ScAs/GaN (0001) interface; r2SCAN with HSE06 band edges (remark: this method failed its lab check); n-type Schottky barrier height: 2.09 eV; p-type Schottky barrier height: 1.06 eV
TaSi2/Si (111) interface, with Zn segregation; r2SCAN with HSE06 band edges (remark: this method failed its lab check); n-type Schottky barrier height: 0.60 eV; p-type Schottky barrier height: 0.52 eV
NbRh/SiGe (110) interface; r2SCAN with HSE06 band edges (remark: this method failed its lab check); n-type Schottky barrier height: 0.71 eV; p-type Schottky barrier height: 0.33 eV
VSi2/Si (111) interface, with F segregation; r2SCAN with HSE06 band edges (remark: this method failed its lab check); n-type Schottky barrier height: 0.47 eV; p-type Schottky barrier height: 0.64 eV
YPt3 on AlSb(001); r2SCAN with HSE06 band edges (remark: this method failed its lab check); n-type Schottky barrier height: 0.80 eV; p-type Schottky barrier height: 0.77 eV
Ag (111) bonded to wurtzite-type GaN (11−20); r2SCAN+rVV10 with HSE06 band edges; n-type Schottky barrier height: 1.27 eV [experiment: Ag on GaN: Schottky barrier for electrons 0.82 eV (I-V)]
Ti3Au/F-terminated diamond (001) interface; r2SCAN with HSE06 band edges (remark: this method failed its lab check); n-type Schottky barrier height: 0.33 eV; p-type Schottky barrier height: 4.96 eV
Hf2Ga3/6H-SiC (000-1) interface; r2SCAN with HSE06 band edges (remark: this method failed its lab check); n-type Schottky barrier height: 0.49 eV; p-type Schottky barrier height: 2.42 eV
VSb2/SiGe (001) interface; r2SCAN with HSE06 band edges (remark: this method failed its lab check); n-type Schottky barrier height: 0.78 eV; p-type Schottky barrier height: 0.26 eV
VSn2/ZnO (000-1) interface; r2SCAN with HSE06 band edges (remark: this method failed its lab check); n-type Schottky barrier height: 0.15 eV; p-type Schottky barrier height: 2.35 eV
Sr(111) on LaScO3(001) (orthorhombic perovskite structure); r2SCAN+rVV10 with HSE06 band edges; n-type Schottky barrier height: 1.39 eV
single-layer MoS2 supported on Pd (110); r2SCAN+rVV10 with HSE06 band edges (remark: this method failed a lab check: a barrier's change between two contacts, against spectra); n-type Schottky barrier height: 0.904 eV; p-type Schottky barrier height: 1.174 eV